Calculated properties

## amorphous Ta₂O₅ surface bearing 4.7 OH groups per nm², 3-hexyne adsorbed, 1.27 nm² supercell
optB88-vdW//r2SCAN+rVV10 results
remark: not checked against measurements; one patch of a glass that a learned potential made; the slab has a lower form
molecular E_ads, negative for exothermic adsorption: -1.10 eV

## Cu-doped Σ9 (221)[11̄0] symmetric tilt grain boundary of fcc Al, Al substitutional site, 3.9 Å off the boundary plane, 1 solute/0.96 nm²
r2SCAN results
remark: this method missed its lab check
dopant or impurity segregation energy, bulk Al substitutional site as zero (negative if trapped): 0.03 eV

## gas-phase dissociative electron attachment e⁻ + BCl2(OiPr) → BCl(OiPr) + Cl⁻
r2SCAN-D4//ωB97X-D3(BJ) results
remark: not checked against measurements
reaction threshold energy from thermochemistry at 0 K: 1.44 eV

## Si0.5Ge0.5(100)-(2×1), with one Cl on each dimer atom, etch step (*Ge)(*GeCl)(*Si)SiCl + HCl(g) → (*Ge)(*GeCl)SiCl2 + *SiH (HCl breaking the Si-Si back bond), 1.22 nm² cell
transition-state theory on RPBE//r2SCAN+rVV10 results
remark: r2SCAN+rVV10 missed its lab check on barriers; one random arrangement of the alloy
log10 of the rate of passing over the activation barrier in s⁻¹ per available site, gas reactant at 1 Torr, 25 °C: -34.8
log10 of the rate of passing over the activation barrier in s⁻¹ per available site, gas reactant at 1 Torr, 250 °C: -18.6
log10 of the rate of passing over the activation barrier in s⁻¹ per available site, gas reactant at 1 Torr, 600 °C: -9.9

## the aqueous conversion of [Ba(HPO4)(H2O)8] (capped square antiprismatic, singlet, ligand bound by 1 phosphoryl O, protonated at phosphoryl O) to [Ba(HPO4)(H2O)7] (dodecahedral, singlet, ligand bound by 1 phosphoryl O, protonated at phosphoryl O), balanced by liquid water; ligand, in any protonation state: phosphate
r2SCAN-D4/SMD//B3LYP-D4 with no outer waters results
remark: not checked against measurements
standard Gibbs energy change at 25 °C: -7.9 kJ mol⁻¹

## m-zirconia, Ru dopant on a Zr site, net spin moment: 2 μB for charge +2, 3 μB for charge +1
DD-r2SCAN + one-dimensional multiphonon theory with HSE06 coupling results
remark: the spin is unsure; a lower electronic state was found; the host also self-traps holes; from an extrapolated curve; such values missed their lab check badly, and real capture can be far faster
direct multiphonon-emission cross section for valence-band hole capture at 300 K, q = +1: 9.3e-19 cm²

## amorphous SiO₂ surface bearing 4.1 OH groups per nm², (cyclopentadienyl)tris(dimethylamido)hafnium adsorbed on a full inhibitor layer of HCOOH (bound by HCOOH + OH* → CHO2* + H2O; 4.1 per nm²), 1.45 nm² supercell
transition-state theory on ωB97M-V//r2SCAN+rVV10 results
remark: not checked against measurements; one patch of a glass that a learned potential made; the slab has a lower form; with estimated vibrations
log10 of the rate coefficient for molecular desorption in s⁻¹ at 150 °C: 11.8

## B–Mo pair (neutral atoms, isolated), lowest-energy state found, separate α and β spatial orbitals
scalar-relativistic CCSD(T) results
remark: unlike r2SCAN's
N_α − N_β at R = 0.9 Å: 1
N_α − N_β at R = 1.2 Å: 1
N_α − N_β at R = 1.6 Å: 1